NiOs2Ir2 (I4/mmm)
functional: DFT-r2SCAN
remark: the magnetic order is undecided
maximum atomic magnetic moment μ_max: 0.57 μB
magnetization: 0.00 T
abs(P(E_F)): 0.0 %
lowest energy among non-FM spin configurations, referenced to FM: -2 meV per magnetic atom

triclinic K1 Mn2 O5 (P-1)
functional: DFT-PBE
maximum atomic magnetic moment μ_max: 2.67 μB
magnetization: 0.11 T
abs(P(E_F)): 77 %
lowest energy among non-FM spin configurations, referenced to FM: -49 meV per magnetic atom

tetragonal Mn1 O6 U2 (P4_2/mnm)
functional: DFT-PBEsol
maximum atomic magnetic moment μ_max: 3.95 μB
magnetization: 0.66 T
lowest energy among non-FM spin configurations, referenced to FM: 1 meV per magnetic atom

CuCrVO5 (C2/c)
functional: DFT-r2SCAN
maximum atomic magnetic moment μ_max: 2.31 μB
magnetization: 0.00 T
lowest energy among non-FM spin configurations, referenced to FM: -1 meV per magnetic atom